First-principles data

## tetragonal SCBO (space group No. 121)
r²SCAN shifted to the HSE06 gap results
photon energy at which the direct absorption coefficient reaches 1 μm⁻¹: 3.98 eV
computed onset–gap separation (E<sub>onset</sub> − E<sub>gap</sub>): 0.13 eV
photon energy at which the direct absorption coefficient reaches 10 μm⁻¹: 3.99 eV
direct-transition absorption coefficient α(589 nm): 0.00 per μm
ideal solar cell efficiency η (thickness L = 0.5 μm, direct absorption): 0.0 %

## orthorhombic BiRhMg<sub>3</sub> (space group No. 51)
r²SCAN results
plasma frequency: 4.96 eV
rms Fermi velocity ⟨v_F²⟩^(1/2): 8.68 ×10⁵ m/s
bulk resistivity × electron mean free path: 18.5 ×10⁻¹⁶ Ω m²
minimum plasma frequency: 4.08 eV
maximum Drude plasma frequency: 6.07 eV
ρ × λ (best axis): 13.8 ×10⁻¹⁶ Ω m²

## Ag4CuPd3O8 (space group C2/m)
HSE06 results
computed spin-resolved band gap (one channel): 1.37 eV

## trigonal InCdKBr<sub>6</sub> (space group No. 163)
r²SCAN+rVV10 results
V/N: 33.1 Å³/atom

## triclinic AuCuRbBr<sub>6</sub> (space group No. 1)
r²SCAN+U+rVV10 results
number of electrons in occupied 4p states per Rb atom: 6.0
occupied Rb 4p band center relative to the valence band maximum: -9.53 eV
number of electrons in occupied 3d states per Cu atom: 9.5
occupied Cu 3d band center relative to the valence band maximum: -3.42 eV
number of electrons in occupied 5d states per Au atom: 9.2
occupied Au 5d band center relative to the valence band maximum: -3.98 eV

## Mg2CuGe2 (space group C2/m)
r²SCAN results
unscreened Drude ħω_p: 4.83 eV
lowest principal unscreened plasma frequency: 3.95 eV
lowest bulk plasmon energy: 15.26 eV
solar absorptance of an opaque sample: 45 %
daylight transmission at 10 nm thickness: 18 %
width of the hyperbolic region: 0.04 eV

## tetragonal AlCrIr<sub>2</sub> (space group No. 139)
r²SCAN results
bulk modulus: 251 GPa

## A7 phosphorus (space group No. 166)
r²SCAN+rVV10 results
P–P nearest-neighbor distance: 2.30 Å

## Ca3AlSb3 (space group Pnma)
r²SCAN+rVV10 results
EFG V<sub>zz</sub> (Al): -0.191 ×10²¹ V/m²
Al quadrupolar asymmetry parameter η<sub>Q</sub>: 0.98
Al quadrupolar coupling magnitude: 0.678 MHz
highest nuclear quadrupole resonance frequency of aluminum: 0.180 MHz

## rhombohedral Bi<sub>3</sub>Sn<sub>4</sub> (space group No. 166)
r²SCAN+rVV10 results
mean Bader basin volume V<sub>Bader</sub> of Sn: 28.5 Å^3
mean Bader basin volume V<sub>Bader</sub> of Bi: 33.8 Å^3

## orthorhombic ScAgF<sub>4</sub> (space group No. 65)
r²SCAN results
m*<sub>DOS</sub> (electrons): 0.67 m0
conduction band effective density of states N<sub>c</sub> at room temperature: 1.4e+19 per cm³
ΔE to next CB: 0.70 eV
hole effective mass: 3.7 m0
density of states effective mass of holes: 9.9 m0
effective valence band density of states (300 K): 7.8e+20 per cm³

## GdNi2Si2 (space group I4/mmm)
r²SCAN results
elastic shear modulus: 75.1 GPa
Young's modulus (Y): 191 GPa
negative ratio of transverse to axial strain: 0.27
ρ: 7.32 g/cc
bulk modulus: 142 GPa
A^U: 0.26

## Ti2TaNb (space group Cmcm)
r²SCAN results
number of electrons in occupied 3d states per Ti atom: 2.9
occupied Ti 3d band center relative to the Fermi level: -1.20 eV
number of electrons in occupied 5d states per Ta atom: 4.1
occupied Ta 5d band center relative to the Fermi level: -1.63 eV
number of electrons in occupied 4d states per Nb atom: 4.5
occupied Nb 4d band center relative to the Fermi level: -1.61 eV

## cubic cobalt antimony sulfide (space group No. 198)
r²SCAN results
number of electrons in occupied 3d states per Co atom: 7.9
occupied Co 3d band center relative to the valence band maximum: -1.33 eV
number of electrons in occupied 5s states per Sb atom: 1.7
occupied Sb 5s band center relative to the valence band maximum: -8.94 eV
number of electrons in occupied 5p states per Sb atom: 3.1
occupied Sb 5p band center relative to the valence band maximum: -3.29 eV

## monoclinic TlRb<sub>5</sub>I<sub>6</sub> (space group No. 12)
r²SCAN+rVV10 results
occupied I 5p band center relative to the valence band maximum: -0.87 eV

## trigonal CrAgCaF<sub>6</sub> (space group No. 163)
r²SCAN+U results
ab-plane effective electron mass: 3.8 m0
electron effective mass along c: 2.4 m0